| Compound | Symmetry | Method | Result |
|---|---|---|---|
| Si3BC3P | P3m1, No. 156 | r2SCAN | volume per atom 10.8 Å^3/atom |
| Hf2InB2 | P-6m2, No. 187 | r2SCAN | ρ_calc 11.12 g/cm^3; energy above the lowest-energy combination of other phases -36 meV/atom; cohesive energy per atom 6.28 eV atom⁻¹; total DOS at the Fermi energy 0.23 per eV per atom |